First-principles data

Formula & Symmetry & Method & Result \\
\hline
Ba2Zn2Sn & C2/c & PBEsol & electronic DOS in a window of about ±0.2 eV centered on the Fermi energy 0.691 states/eV per atom; Voigt–Reuss–Hill shear modulus 13.86 GPa; polycrystalline Young's modulus (Hill) 36.53 GPa; νH 0.318; polycrystalline longitudinal elastic wave velocity vl 2.944 km s⁻¹; polycrystalline transverse sound velocity 1.521 km s⁻¹ \\
Nb2Ru3 & I4/mmm, #139 & PET-OMat-S (machine-learned potential) & atomic volume 16.0 Å3/atom \\